We ran r2SCAN+rVV10 on a random substitutional alloy of Pt0.95Mo0.05Se2 (P-3m1, no. 164) and found that its volume is 21.0 Å3/atom.

When a random substitutional alloy of Cd0.636Zn0.364Se (P6_3mc, no. 186) is calculated with r2SCAN+rVV10, the volume is 26.1 Å3/atom.

When a random substitutional alloy of Pb0.233La0.767S (Fm-3m, no. 225) is calculated with r2SCAN+rVV10, the volume is 25.6 Å3/atom.

When a random substitutional alloy of CuGa0.25B0.75Se2 (I-42d, no. 122) is calculated with r2SCAN, the volume is 18.1 Å3/atom.

When BaO6 (C2/c, no. 15) is calculated with r2SCAN, the volume is 16.3 Å3/atom.

When Zr4Al3C6 (P63/mmc) is calculated with r2SCAN, the volume is 12.3 Å3/atom.

We ran r2SCAN+rVV10 on β-GeSe2 and found that its volume is 29.4 Å3/atom.

When a random substitutional alloy of Pb0.867Ge0.133Se (Fm-3m, no. 225) is calculated with r2SCAN+rVV10, the volume is 28.4 Å3/atom.